Computed values

When the etch step (*N)2(*NH)Si(OH) + H2O(g) → (*N)(*NH)Si(OH)2 + *NH (H2O breaking the Si-N back bond (to *N), with a neighbouring group of the surface as the proton's relay) on NH₂/NH-terminated a-Si₃N₄ (4.3 NH₂ nm⁻², 4.3 NH nm⁻²) (Si site, starting coordination 1 O (1.64 Å) + 3 N (1.71, 1.79, 1.86 Å), rupture of the 1.86 Å bond, lateral cell area 1.16 nm²) is calculated with RPBE//r²SCAN+rVV10 (remark: not checked against measurements; one patch of a glass that a learned potential made; one site of one small amorphous model; the surface is metastable, as it has a lower form), the ΔE_ads prior to reaction (< 0 when bound) is -0.23 eV. We ran r2SCAN meta-GGA on a Ga atom (neighbours O at 1.87, 1.96, 2.03 and 2.04 Å; H at 1.58 Å; nearest metal Zn at 2.93 Å; 1.58 Å from the defect) at an O vacancy holding two H (charge +2; as one H on metal and a hydroxyl; the missing O was bonded to 1 In and 2 Ga; nearest metals Ga at 1.9 Å, Ga at 2.2 Å, In at 2.8 Å, In at 3.4 Å and In at 3.5 Å) in a-InGaZnO (In:Ga:Zn = 3:1:1) (remark: not checked against measurements; a learned potential made the glass; without the cell's charged background, about 0.2 eV higher per unit of positive charge; with the core hole its sign may differ) and found that its initial-state chemical shift of the Ga 1s binding energy from its mean in the defect-free film is -0.15 eV and its Ga 1s binding energy shift in the initial-state approximation, relative to the same atom without the defect is 0.11 eV.